DFT results

Within r2SCAN+rVV10, a vacuum-separated HfO$_2$ (112) slab containing 8 cation planes and constructed from the tetragonal structure (space group P42/nmc) (HF adsorbed on both surfaces at 3 per 36 Å² each, indexed to lattice parameters 3.6, 3.6 and 5.2 Å) (remark: not checked against measurements; it may have no barrier to the lower form; only metastable) is found to have a mean cation Bader charge in cation layer 1 (counted from the surface, mean of both faces) of 2.72 e, a mean cation Bader charge in cation layer 2 (counted from the surface, mean of both faces) of 2.66 e, a mean cation Bader charge in cation layer 3 (counted from the surface, mean of both faces) of 2.67 e and a mean cation Bader charge in cation layer 4 (counted from the surface, mean of both faces) of 2.67 e. Within r2SCAN+rVV10, a substrate-free Hf$_{0.5}$Zr$_{0.5}$O$_2$ film 6 cation layers thick, cut parallel to the (001) plane of the monoclinic P21/c crystal (ordering: alternating Hf/Zr planes, biaxial strain: -3%, adsorbates: none) (remark: not checked against measurements) is found to have a mean cation Bader charge in cation layer 1 (counted from the face with the higher vacuum level) of 2.59 e, a mean cation Bader charge in cation layer 2 (counted from the face with the higher vacuum level) of 2.65 e, a mean cation Bader charge in cation layer 3 (counted from the face with the higher vacuum level) of 2.65 e, a mean cation Bader charge in cation layer 4 (counted from the face with the higher vacuum level) of 2.65 e, a mean cation Bader charge in cation layer 5 (counted from the face with the higher vacuum level) of 2.65 e and a mean cation Bader charge in cation layer 6 (counted from the face with the higher vacuum level) of 2.58 e. a free-standing ZrO$_2$ slab (parent phase: polar orthorhombic Pca21, orientation: (011), cation layers: 8) (c-axis polarization, per 38 Å² cell: 1 extra F⁻ on the positive side, 1 extra H⁺ on the negative side) was studied in r2SCAN+rVV10 (remark: not checked against measurements), where its mean cation Bader charge in cation layer 1 (counted from the polarization's positive face) equals 2.65 e, its mean cation Bader charge in cation layer 2 (counted from the polarization's positive face) equals 2.66 e, its mean cation Bader charge in cation layer 3 (counted from the polarization's positive face) equals 2.68 e, its mean cation Bader charge in cation layer 4 (counted from the polarization's positive face) equals 2.67 e, its mean cation Bader charge in cation layer 5 (counted from the polarization's positive face) equals 2.68 e and its mean cation Bader charge in cation layer 6 (counted from the polarization's positive face) equals 2.68 e. a suspended 4-cation-layer-thick TiO$_2$ membrane cut parallel to the (101) plane of anatase (I41/amd) (2×1 slab, coverage of 2 NH$_3$ per 39 Å² on each face) was studied in r2SCAN+rVV10 (remark: not checked against measurements), where its mean cation Bader charge in cation layer 1 (counted from the surface, mean of both faces) equals 2.32 e and its mean cation Bader charge in cation layer 2 (counted from the surface, mean of both faces) equals 2.36 e.